DFT results

N1 Zr1 [Fm-3m], chlorine trapped by the zirconium vacancy / r2SCAN+rVV10 on rescaled r2SCAN geometries (remark: not checked against measurements; the small cell strains the interstitial, raising its energy) / log₁₀(N<sub>vac</sub>/N<sub>host</sub>) for a trapped Cl fraction of 0.5 at T = 100 °C -49.0 / log₁₀(N<sub>vac</sub>/N<sub>host</sub>) for a trapped Cl fraction of 0.5 at T = 400 °C -27.4 / log₁₀(N<sub>vac</sub>/N<sub>host</sub>) for a trapped Cl fraction of 0.5 at T = 800 °C -17.3